According to DFT (r2SCAN), magnesium replacing aluminum at a Σ5 (310)[001] symmetrical tilt boundary in CsCl-structured NiAl (solute concentration per unit boundary area: 3.86 nm⁻²) has a shortest Mg-Ni distance of 2.69 Å, a shortest Mg-Mg distance of 2.86 Å, a shortest Mg-Al distance of 2.97 Å and an expansion normal to the boundary, relative to the clean one of 0.11 Å.

According to DFT (r2SCAN), the Mg_Si substitutional defect at the (110) twin boundary of MnP-type NiSi (solute concentration per unit boundary area: 1.47 nm⁻²) has a shortest Mg-Ni distance of 2.45 Å, a shortest Mg-Si distance of 2.55 Å, a Bader charge of the Mg solute of 1.60 e and an expansion normal to the boundary, relative to the clean one of 0.02 Å.